r²SCAN gives CaCu2Ga5 (space group Immm) a ratio of absorption cross-section to particle volume for a small sphere suspended in water at wavelengths of 400 to 700 nm of 9.9 μm²/μm³ and a ratio of absorption cross-section to particle volume for a small sphere suspended in water at wavelengths of 700 to 1350 nm of 3.3 μm²/μm³.